Computed values

Formula & Space group & System & Theory & Remark & Result \\
\hline
Fe$_2$Co$_3$PtNi$_2$ & Cmmm & - & r2SCAN+rVV10 & - & magnetic moment 1.65 μ_B/atom \\
ScHfAg & Pnma & - & HSE06 & doubtful: it includes the strain energy of another functional's geometry & heat of formation -0.08 eV per atom \\
Ti$_2$IrGe$_2$ & P4/mnc & (100) face, 12.8 Å thick & r²SCAN & - & surface energy per unit area 1.56 J/m^2 \\
FeCo4 & I4/m & (110) surface, 8.8 Å film & PBEsol+DMFT & - & largest local d moment surviving at long times in the paramagnet 1.931 Bohr magnetons; largest equal-time local magnetic moment of any d shell 2.422 Bohr magnetons \\
Mg$_7$Sc$_7$P$_2$Se$_{12}$ & P1 & middle impurity pair & GGA-PBEsol & - & electronic DOS in a window of about ±0.4 eV centered on the Fermi energy 0.484 states/eV per atom \\
Hf$_2$CBi & P6$_3$/mmc & - & AM05 & - & electronic DOS in a window of about ±0.2 eV centered on the Fermi energy 0.432 states/eV per atom \\
Fe$_5$Co$_3$Pt$_8$ & Pm & - & PBEsol+DMFT & - & largest local d moment surviving at long times in the paramagnet 2.654 Bohr magnetons; largest equal-time local magnetic moment of any d shell 2.864 Bohr magnetons \\
Lu$_4$B$_3$C$_4$ & P2/m & - & GGA-PBEsol & - & a 3.362 Å; unit-cell parameter b 3.442 Å; unit-cell edge length c 11.67 Å \\